First-principles data

[rev-vdW-DF2] the reaction SiH3CH3* → CH3* + SiH3* on Co/Si-terminated CoSi(100) precovered with 13.7 Si per nm², 1.17 nm² cell: stretched C-Si bond length in the TS geometry (bond breaking) = 2.28 Å, magnitude of the imaginary vibrational wavenumber at the saddle point, slab kept rigid = 457 cm-1, net QTAIM charge on the adsorbate in the transition state = -0.14 e, ΔZPE‡ (forward) = -0.06 eV